Calculated properties

We ran DFT (PBE) on 2H-SiC (P63mc) (+1.5% biaxial strain in the (10-10) plane) and found that its strain energy E_s is 7.475 meV per atom and its mean in-plane normal stress in the tension-positive convention is 7.686 GPa. We ran DFT (PBEsol) on Al3NP2 (P3m1) (remark: without LO-TO splitting) and found that its highest Γ-point phonon frequency is 667 1/cm. We ran PET-OMAD-S (machine-learned potential) on Al3AsSb2 (P3m1) (-3% uniaxial strain along [0001]) and found that its V/N is 26.5 A^3/atom. We ran MACE-MPA-0 (machine-learned potential) on D022 HfAl3 and found that its V/N is 16.9 A^3/atom. When InGaAlP3 (P3m1) (+1.6% uniaxial strain along [0001]) is calculated with DFT-LDA, the V/N is 21.7 A^3/atom. We ran DFT (PBEsol) on ilmenite CdSnO3 (R-3) and found that its shear modulus (VRH average) is 45.38 GPa, its polycrystalline Young's modulus (Hill) is 123.2 GPa, its elastic stiffness c11 is 259.6 GPa, its elastic stiffness c12 is 138.1 GPa, its elastic stiffness c13 is 95.18 GPa and its elastic stiffness c33 is 171.4 GPa. We ran DFT (PBEsol) on TaTi2C2N (P-3m1) and found that its V/N is 10.1 A^3/atom. When Na4H3I (Pm-3m) is calculated with MS2 (remark: doubtful: the cell and its end members may not have kept one structure), the alloy formation enthalpy from the Fm-3m parent compounds NaI and NaH is 228.5 meV per atom.